Calculated properties

Mo$_3$Rh (space group Pm-3n, cubic)
functional: PET-MAD-S 1.6 (machine-learned potential)
G$_{VRH}$: 96.44 GPa
Hill Young's modulus E$_H$: 250.3 GPa
second-order elastic constant C$_{11}$: 393.4 GPa
second-order elastic constant C$_{12}$: 112.6 GPa
second-order elastic constant C$_{44}$: 74.69 GPa
maximum zone-centre vibrational frequency of the computational cell: 214.9 cm⁻¹

tetrataenite (NiFe)
functional: PET-OMat-S (machine-learned potential)
G$_{VRH}$: 85.11 GPa
Hill Young's modulus E$_H$: 219.1 GPa
second-order elastic constant C$_{11}$: 327.0 GPa
second-order elastic constant C$_{12}$: 28.86 GPa
second-order elastic constant C$_{13}$: 140.7 GPa
second-order elastic constant C$_{33}$: 283.5 GPa

CuInSeS (space group Pmm2, orthorhombic), 1:1 superlattice
functional: r²SCAN
G$_{VRH}$: 25.01 GPa
Hill Young's modulus E$_H$: 66.78 GPa
Poisson's ratio (Voigt–Reuss–Hill average): 0.335
longitudinal wave velocity of the polycrystalline aggregate: 4.380 km/s
isotropic aggregate V$_S$: 2.180 km/s
θ$_D$ from the mean sound velocity: 256.7 K

Mn$_4$FeCoNi$_2$ (space group Pmmm, orthorhombic), 1:1 superlattice
functional: PET-OMat-S (machine-learned potential)
G$_{VRH}$: 113.4 GPa
Hill Young's modulus E$_H$: 270.3 GPa
Poisson's ratio (Voigt–Reuss–Hill average): 0.192
longitudinal wave velocity of the polycrystalline aggregate: 5.806 km/s
isotropic aggregate V$_S$: 3.584 km/s
θ$_D$ from the mean sound velocity: 535.3 K

Ti$_6$SnPb (space group P-3, trigonal), 3:3 superlattice
functional: MACE-MPA-0 (machine-learned potential)
G$_{VRH}$: 38.82 GPa
Hill Young's modulus E$_H$: 104.1 GPa
Poisson's ratio (Voigt–Reuss–Hill average): 0.341
longitudinal wave velocity of the polycrystalline aggregate: 4.798 km/s
isotropic aggregate V$_S$: 2.357 km/s
θ$_D$ from the mean sound velocity: 299.5 K

W6SnPb (space group F4132), 2 + 2 superlattice
functional: PET-OMAD-S (machine-learned potential)
G$_{VRH}$: 97.75 GPa
Hill Young's modulus E$_H$: 258.4 GPa
Poisson's ratio (Voigt–Reuss–Hill average): 0.322
longitudinal wave velocity of the polycrystalline aggregate: 4.588 km/s
isotropic aggregate V$_S$: 2.353 km/s
θ$_D$ from the mean sound velocity: 306.4 K

Sc4BC (space group P-4m2), 2 + 2 superlattice
functional: PET-MAD-S 1.6 (machine-learned potential)
G$_{VRH}$: 39.07 GPa
Hill Young's modulus E$_H$: 94.24 GPa
Poisson's ratio (Voigt–Reuss–Hill average): 0.206
longitudinal wave velocity of the polycrystalline aggregate: 5.953 km/s
isotropic aggregate V$_S$: 3.622 km/s
θ$_D$ from the mean sound velocity: 447.8 K

TiCrMn (space group I4mm, tetragonal)
functional: PET-OMat-S (machine-learned potential)
G$_{VRH}$: 93.55 GPa
Hill Young's modulus E$_H$: 239.4 GPa
second-order elastic constant C$_{11}$: 335.8 GPa
second-order elastic constant C$_{12}$: 105.5 GPa
second-order elastic constant C$_{13}$: 114.5 GPa
second-order elastic constant C$_{33}$: 288.5 GPa

Pd3CuAgSb (space group Pmmm), 1 + 1 superlattice
functional: PET-MAD-S 1.6 (machine-learned potential)
G$_{VRH}$: 40.52 GPa
Hill Young's modulus E$_H$: 109.6 GPa
Poisson's ratio (Voigt–Reuss–Hill average): 0.352
longitudinal wave velocity of the polycrystalline aggregate: 4.077 km/s
isotropic aggregate V$_S$: 1.946 km/s
θ$_D$ from the mean sound velocity: 259.5 K

CoIr$_2$Si$_2$ (space group P-3m1, trigonal)
functional: MACE-MPA-0 (machine-learned potential)
G$_{VRH}$: 90.03 GPa
Hill Young's modulus E$_H$: 236.3 GPa
second-order elastic constant C$_{11}$: 324.0 GPa
second-order elastic constant C$_{12}$: 156.5 GPa
second-order elastic constant C$_{13}$: 138.9 GPa
second-order elastic constant C$_{33}$: 377.8 GPa

CsAuSeS (space group Pmc2$_1$, orthorhombic), 2:2 superlattice
functional: MACE-MPA-0 (machine-learned potential)
G$_{VRH}$: 8.90 GPa
Hill Young's modulus E$_H$: 23.13 GPa
maximum zone-centre vibrational frequency of the computational cell: 296.4 cm⁻¹
Poisson's ratio (Voigt–Reuss–Hill average): 0.299
longitudinal wave velocity of the polycrystalline aggregate: 2.384 km/s
isotropic aggregate V$_S$: 1.276 km/s

CdTiAlGa (space group Pmmm, orthorhombic), 1:1 superlattice
functional: MACE-MPA-0 (machine-learned potential)
G$_{VRH}$: 56.72 GPa
Hill Young's modulus E$_H$: 142.8 GPa
maximum zone-centre vibrational frequency of the computational cell: 261.8 cm⁻¹
Poisson's ratio (Voigt–Reuss–Hill average): 0.259
longitudinal wave velocity of the polycrystalline aggregate: 5.243 km/s
isotropic aggregate V$_S$: 2.989 km/s

NbVCrAl (space group Ama2, orthorhombic)
functional: SevenNet-0 (machine-learned potential)
G$_{VRH}$: 52.43 GPa
Hill Young's modulus E$_H$: 143.4 GPa
maximum zone-centre vibrational frequency of the computational cell: 315.0 cm⁻¹
Poisson's ratio (Voigt–Reuss–Hill average): 0.367
longitudinal wave velocity of the polycrystalline aggregate: 6.304 km/s
isotropic aggregate V$_S$: 2.887 km/s